Calculated properties

We ran r2SCAN+rVV10 on the etch step (*Si)2(*SiCl)Si• + SF6(g) → (*Si)2(*SiCl)SiF + SF5(g) (the dangling bond taking F from SF6) on Cl/Si(100)-(2×1) with Cl-Si-Si-Cl dimers (cell area 1.18 nm²) and found that its length of the new Si-F bond in the product is 1.60 Å.